{"compound": "Cs2TlCl5 (cesium thallium chloride)", "space_group": "I4mm", "system": "uniaxially strained by -0.75% along [110]", "method": "DFT-PBEsol", "conduction-band effective mass [m_0]": 0.60}
{"compound": "Li3BiO4 (lithium bismuth oxide)", "space_group": "I4/mmm", "method": "SevenNet-0 (machine-learned potential)", "softest optical mode frequency at q = 0 (negative if unstable) [1/cm]": -128.8}
{"compound": "InB2N3", "space_group": "P63/m", "method": "B1WC", "calculated direct gap E_g,dir [eV]": 3.132}
{"compound": "NiMn2NbO6", "space_group": "P1", "method": "DFT-PBEsol", "average volume per atom [Å³ per atom]": 10.4}
{"compound": "ordered TiS0.4Se1.6", "space_group": "C2/m", "method": "r²SCAN+rVV10", "⟨d⟩ from the Ti site to its 6 NNs [angstrom]": 2.526}
{"compound": "CePtSi (cerium platinum silicide)", "space_group": "I41md", "system": "under 1.5 GPa", "method": "DFT-r2SCAN", "a-axis length [angstrom]": 4.099, "c-axis length [angstrom]": 14.63, "volumetric mass density [g cm⁻³]": 9.818, "average nearest-neighbour interatomic distance [angstrom]": 2.640, "shortest Ce–neighbor distance in the first coordination shell [angstrom]": 3.133, "maximum first-shell Ce–neighbour separation r_max [angstrom]": 3.207, "expt.": "CePtSi (LaPtSi type, I41md) at ambient pressure: a = 4.202, c = 14.484 Å"}
{"compound": "intermetallic SrMn2Al9", "space_group": "P6/mmm", "method": "PBEsol+SOC", "magnetic moment per atom [μB/atom]": 0.25}
{"compound": "intermetallic IrRh2Fe3Co2", "space_group": "Fmmm", "method": "DFT-PBEsol", "volumetric mass density [g cm⁻³]": 11.82, "average nearest-neighbour interatomic distance [angstrom]": 2.557, "a-axis length [angstrom]": 7.158, "unit cell dimension b [angstrom]": 7.304, "c-axis length [angstrom]": 7.348, "⟨d⟩ from the Fe site to its 12 NNs [angstrom]": 2.570}
{"compound": "WMo3S2Se6", "space_group": "P3m1", "method": "r²SCAN+D3(BJ)", "median energy of optical transitions [eV]": 3.976}
{"compound": "SrTaNO2", "space_group": "Ima2", "system": "biaxial ε_∥ = -1.5%, (001) plane", "method": "SCAN+rVV10", "calculated direct gap E_g,dir [eV]": 1.265, "expt.": "unstrained SrTaNO2 (I4/mcm): band gap 2.1 eV"}
{"compound": "intermetallic RuAg2Cu3", "space_group": "P3m1", "system": "biaxial ε_∥ = +1.2%, (0001) plane", "method": "DFT-PBEsol", "calculated bandgap energy [eV]": 0.00}
{"compound": "CCl4", "space_group": "C2/c", "method": "B3LYP", "calculated bandgap energy [eV]": 6.21}
{"compound": "AgPbSeF", "space_group": "P4/nmm", "method": "r²SCAN+rVV10", "direction-averaged hole mass m_h (harmonic mean) [m_0]": 0.629}
{"compound": "SnIn2Se4 (tin indium selenide)", "space_group": "R3m", "system": "ordered R3m structure with 30% unlike-atom pairs", "method": "PET-MAD-S 1.6 (machine-learned potential)", "remark": "doubtful: it includes the strain energy of another functional's geometry", "total energy with respect to the R-3m configuration with 40% unlike-atom pairs [meV atom⁻¹]": 5.268}
{"compound": "RbScGaF7", "space_group": "Amm2", "system": "-2.4% uniaxial strain along [001]", "method": "DFT-HSE06", "a-axis length [angstrom]": 4.000, "unit cell dimension b [angstrom]": 6.415, "c-axis length [angstrom]": 10.50, "volumetric mass density [g cm⁻³]": 4.106, "average nearest-neighbour interatomic distance [angstrom]": 2.078, "shortest Rb–neighbor distance in the first coordination shell [angstrom]": 2.797}
{"compound": "C18H16N2O4", "space_group": "P-1", "system": "-3% biaxial strain in (100), no Poisson relaxation", "method": "HSE06+D3", "calculated direct gap E_g,dir [eV]": 3.592, "direction-averaged hole mass m_h (harmonic mean) [m_0]": 3.668}
{"compound": "CaPbCl4 (calcium lead chloride)", "space_group": "C2/m", "method": "r²SCAN+rVV10", "average volume per atom [Å³ per atom]": 29.1}
{"compound": "CO2", "space_group": "Pa-3", "method": "DFT (LDA)", "conduction-band effective mass [m_0]": 0.79}
{"compound": "C4H6Se4", "space_group": "P21/c", "method": "vdW-DF2", "ΔE_f [eV atom⁻¹]": 0.10}
{"compound": "Ti2FeIr2PdAl2", "space_group": "P-4m2", "method": "DFT-HSE06", "remark": "doubtful: the result may have an error that comes from the set-up or the analysis", "bulk modulus B [GPa]": 111}
{"compound": "Sc3HfCo4", "space_group": "Pmmm", "system": "no spin", "method": "GAM", "calculated bandgap energy [eV]": 0.00}
{"compound": "intermetallic Sc2V3Rh", "space_group": "R-3m", "method": "OFR2", "DOS within ~0.2 eV of E_F [states/eV per atom]": 1.591}
{"compound": "Nb3AlN (niobium aluminum nitride)", "space_group": "Cmcm", "method": "DFT-PBEsol", "average volume per atom [Å³ per atom]": 14.4}
{"compound": "intermetallic VW3", "space_group": "Immm", "system": "-2.4% biaxial strain in (010), no Poisson relaxation", "method": "SevenNet-l3i5 (machine-learned potential)", "total energy per atom referenced to zero strain [meV atom⁻¹]": 35.88, "⟨σ_∥⟩ (tension positive) [GPa]": -16.09}
{"compound": "ordered CoZnSn0.5Ge0.5", "space_group": "Amm2", "method": "DFT-PBEsol", "DOS within ~0.2 eV of E_F [states/eV per atom]": 0.645}
{"compound": "intermetallic Hf2MnPt9", "space_group": "P4/mmm", "method": "rSCAN", "remark": "doubtful: it includes the strain energy of another functional's geometry", "ΔE_f [eV atom⁻¹]": -0.96}
{"compound": "intermetallic Nb6MoPd", "space_group": "Cmmm", "system": "under 6 GPa", "method": "DFT-r2SCAN", "average volume per atom [Å³ per atom]": 16.8}
{"compound": "HfV", "space_group": "Pm-3m", "system": "spins up-up-down-down", "method": "DFT-PBEsol", "average nearest-neighbour interatomic distance [angstrom]": 2.824}
{"compound": "Pb4BeS4Te", "space_group": "I4/m", "method": "mBEEF", "calculated direct gap E_g,dir [eV]": 1.488}
{"compound": "Li3SbS3", "space_group": "R-3", "system": "+1% biaxial strain in the (0001) plane", "method": "DFT-r2SCAN", "direction-averaged hole mass m_h (harmonic mean) [m_0]": 0.852, "total energy per atom referenced to zero strain [meV atom⁻¹]": 0.781, "⟨σ_∥⟩ (tension positive) [GPa]": 0.644}
{"compound": "Ba2SrAl2SnO9", "space_group": "P-3m1", "system": "+2.25% biaxial strain in (0001), no Poisson relaxation", "method": "DFT-r2SCAN", "calculated bandgap energy [eV]": 0.00}
{"compound": "H2CdF4", "space_group": "C2/m", "method": "r²SCAN-L", "conduction-band effective mass [m_0]": 0.51}